First-principles data

* one CH4 molecule on free-standing monolayer h-BN with a triangular nine-atom hole (six B and three N) whose 9 rim atoms each carry one H, at the transition state for passing through: r2SCAN+rVV10 vertical distance from the center of mass (COM) to the sheet's midplane 0.01 Å, centre-of-mass distance from the centre of the defect measured parallel to the sheet 0.36 Å, Bader charge of the molecule 0.01 e, nearest C–H distance (C in the molecule, H in the sheet) 2.32 Å, shortest distance from the molecule's H to the sheet's H 1.91 Å, longest C-H bond length in the molecule 1.090 Å